Computed values

1. tetragonal CsP₂Rh₂ (No. 139): r2SCAN net spin moment 0.0 Bohr magnetons per atom
2. monoclinic O₁₂Si₂W₃ (No. 15): r2SCAN+U net spin moment 0.0 Bohr magnetons per atom
3. orthorhombic BaTe₃Zr (No. 62): r2SCAN+rVV10 net spin moment 0.0 Bohr magnetons per atom
4. CuHg2AlTe4 (I-4): HSE06 net spin moment 0.0 Bohr magnetons per atom
5. trigonal SSeTi (No. 164): r2SCAN+rVV10 net spin moment 0.0 Bohr magnetons per atom
6. trigonal Ta₂Zr (No. 164): r2SCAN+D4 net spin moment 0.0 Bohr magnetons per atom
7. Au3NbTe4 (Fmm2): r2SCAN+rVV10 net spin moment 0.0 Bohr magnetons per atom
8. orthorhombic BiO₄Re (No. 63): r2SCAN net spin moment 0.0 Bohr magnetons per atom
9. orthorhombic CaCuO₆Pt₂ (No. 71): r2SCAN+U net spin moment 0.0 Bohr magnetons per atom
10. monoclinic CaKNaS₄Si (No. 9): HSE06 net spin moment 0.0 Bohr magnetons per atom
11. rhombohedral Ba₂Nb₁₀O₃₂Ta₅ (No. 146): r2SCAN (remark: the magnetic order is undecided) net spin moment 0.0 Bohr magnetons per atom
12. hexagonal AlTb₂ (No. 194): PBEsol (remark: 4f moments left out) net spin moment 0.0 Bohr magnetons per atom
13. LiNbCoIn (F-43m): r2SCAN net spin moment 0.0 Bohr magnetons per atom
14. cubic Fe₃V (No. 225): r2SCAN net spin moment 1.4 Bohr magnetons per atom
15. Cs5RbO (Immm): r2SCAN+rVV10 (remark: the magnetic order is undecided) net spin moment 0.0 Bohr magnetons per atom
16. cubic MgN₂Ti (No. 227): r2SCAN net spin moment 0.0 Bohr magnetons per atom